According to PBEsol0, ScGe2SbTe5 [P3m1] (+1% biaxial strain in the (0001) plane, other dimensions held) has a theoretical smallest direct gap of 1.314 eV.
At the r²SCAN0 level, LaSO [Cmce] (+1.5% uniaxial deformation along [100]) shows a theoretical smallest direct gap of 3.991 eV.
At the SCAN level, Th2BiN2 [I4/mmm] (under 1 GPa pressure) shows a theoretical band gap of 0.00 eV.
At the PBEsol+U level, rock salt GdN (under 12 GPa pressure) shows a net moment of 3.50 μB per atom. Experimentally, GdN (Fm-3m) at ambient pressure has a saturation moment per atom of 3.5 μB.
At the DFT (PBEsol) level, HfZr2VN4 [Pmm2] shows an energy of formation of -1.72 eV per atom.
According to SevenNet-0 (machine-learned potential), La2YAlO6 [P4/mmm] (remark: without LO-TO splitting) has a top optical phonon of 818 cm⁻¹.
According to PET-MAD-S 1.6 (machine-learned potential), InS [P63/mmc] (under 1.5 GPa pressure) (remark: doubtful: it includes the strain energy of another functional's geometry) has an enthalpy relative to the C2/m structure of 272.8 meV/atom.
According to SevenNet-l3i5 (machine-learned potential), Al2PBi [R-3m] has a shear modulus (Hill average) of 24.69 GPa, a Young's modulus (Hill average) of 65.94 GPa, an elastic constant C11 of 100.6 GPa, an elastic constant C12 of 46.47 GPa, an elastic constant C13 of 50.32 GPa and an elastic constant C33 of 106.8 GPa.
At the r²SCAN+SOC level, Au2PbP2 [Cmcm] (remark: doubtful: it includes the strain energy of another functional's geometry) shows an energy of formation of -0.18 eV per atom.
At the PBE+D3(BJ) level, In2Si2O7 [C2/m] (under biaxial strain of +2.25% in the (100) plane) (remark: doubtful) shows a hole mass (harmonic mean over directions) of 2.046 m_e.
According to DFT (PBEsol), ThB12 [Fm-3m] (remark: without LO-TO splitting) has a top optical phonon of 970 cm⁻¹.
According to MACE-MPA-0 (machine-learned potential), Ti3Co3GeSi2 [P-6] has a volume of 13.2 Å³ per atom.